Computed values

Calculations on AgAuCu3In (P3m1) with WC (remark: doubtful: it includes the strain energy of another functional's geometry) yield a formation enthalpy of 0.0 eV atom⁻¹. Calculations on Cd3STe2 (P1) with PET-OMat-S (machine-learned potential) yield a formation enthalpy of -0.4 eV atom⁻¹. Calculations on HgMg3S7Zn3 (#160) with PBEsol yield a formation enthalpy of -1.0 eV atom⁻¹. Calculations on PtSe2 (Pa-3) with SCAN (remark: doubtful: it includes the strain energy of another functional's geometry) yield a formation enthalpy of -0.2 eV atom⁻¹. Calculations on MgNiPt3S5O3 (Cm) with PBEsol yield a formation enthalpy of -0.6 eV atom⁻¹. With PBEsol, we obtain for Co2Ni3Ru (#156) a formation enthalpy of 0.1 eV atom⁻¹. Calculations on Cd6Se5Te (P-3m1) with vdW-DF-cx (remark: doubtful: it includes the strain energy of another functional's geometry) yield a formation enthalpy of -0.4 eV atom⁻¹. Calculations on FeMn4 (#87) with PBEsol (remark: doubtful: it relaxed to a cell whose proportions differ from the given one's by over 8%) yield a formation enthalpy of 0.1 eV atom⁻¹. Calculations on ZnHg3S4 (R3m) with HSE06 yield a formation enthalpy of -0.4 eV atom⁻¹. With revTPSS, we obtain for C3Ta2VW (#160) (remark: doubtful: it includes the strain energy of another functional's geometry) a formation enthalpy of -0.5 eV atom⁻¹. Calculations on La2AuZnSi2 (P-6m2) with r2SCAN yield a formation enthalpy of -0.8 eV atom⁻¹. With PET-OMat-S+D3(BJ) (machine-learned potential), we obtain for I6KTa (#12) a formation enthalpy of -1.0 eV atom⁻¹. Calculations on InHBr2 (I4/mcm) with WC yield a formation enthalpy of -0.7 eV atom⁻¹. Calculations on AsCdCs2K2P (#166) (R-3m order with 100% unlike pairs) with PET-OMAD-S (machine-learned potential) yield a formation enthalpy of -0.4 eV atom⁻¹. Calculations on NiRu4Al5 (P3m1) with r2SCAN yield a formation enthalpy of -0.2 eV atom⁻¹. Calculations on WNiRu3 (Cm) with PET-OMat-S (machine-learned potential) yield a formation enthalpy of 0.0 eV atom⁻¹.